Calculated properties

A free-standing wire, 1.58 nm across and running along [110], of titanium nitride TiN (Fm-3m, cubic) (62-atom Ti31N31 repeat unit, axial transport at 300 K) was studied in r2SCAN (remark: not checked against measurements; magnetic here, unlike the bulk, perhaps spuriously), where its Sharvin conductance equals 10.3 G₀, its ballistic conductance per unit cross-sectional area equals 0.405 ×10¹⁵ S/m², its ballistic G/A as a fraction of the bulk value equals 0.322, its relative conductivity σ/σ_bulk (constant-τ approximation, same τ for both) equals 0.144 and its percentage of ballistic conductance carried by majority-spin electrons equals 44 %. A free-standing wire, 1.07 nm across and running along [0001], of Ti (P6_3/mmc, hexagonal) (temperature 300 K, axial current flow, 24 atoms in the 1D unit cell) was studied in r2SCAN (remark: not checked against measurements; magnetic here, unlike the bulk, perhaps spuriously; functionals differ widely on its moments), where its conductance in the ballistic limit (Fermi energy shifted by -0.2 eV) equals 5.92 G₀, its conductance in the ballistic limit (Fermi energy shifted by -0.1 eV) equals 3.49 G₀, its conductance in the ballistic limit (Fermi energy shifted by +0.1 eV) equals 6.23 G₀ and its conductance in the ballistic limit (Fermi energy shifted by +0.2 eV) equals 7.84 G₀.